Computed values

InTa2 (I4/mmm)
functional: r²SCAN
density of states within about 0.2 eV of the Fermi level: 0.653 states/eV per atom
mean Fermi velocity: 4.304 10⁵ m/s